First-principles data

Q: What does r²SCAN give for rhombohedral In<sub>2</sub>AgSr [R3m]?
A: The real part of the dielectric function at 633 nm is -5.2 and the ε″(633 nm) is 13.